HSE06 (relaxed in HSE06) + transition-state theory with r²SCAN prefactors run on substitutional chlorine impurity (Cl_O) in an amorphous oxide of In and Zn in the atomic ratio 5:1, averaged over sites (remark: a learned potential made the glass; not checked against measurements; a lower hop is often missed; one hop doesn't show how mobile it is) finished: log10 of the Cl jump frequency per second via the lowest-barrier path, q = +1, at 100 °C = -13.9, log10 of the Cl jump frequency per second via the lowest-barrier path, q = +1, at 250 °C = -6.1, log10 of the Cl jump frequency per second via the lowest-barrier path, q = +1, at 400 °C = -1.9
HSE06 run on monoclinic hafnium dioxide in P21/c, Li–La complex (Li_{i}–La_{Hf}), charge +2, spin 1, about C1 symmetry, nucleus: O with 1 O at 2.10 Å and 4 Hf at 2.17 to 2.49 Å, 4.81 Å from the atom with the most spin finished: site-projected net spin of p character (PAW sphere) = 0.397 electrons